MgH2 (Pbca): calculated and measured properties

Bulk modulus. Experiment gives 49.8 GPa (AuSn2 type). Calculations give 54 GPa with r²SCAN and 55 GPa with r2SCAN+rVV10.